First-principles data

crystal  symmetry  system  theory  maximum local spin moment [Bohr magnetons]
VGaF$_6$  R$\bar{3}$  +1.5% biaxial strain in the (0001) plane  HSE06  1.667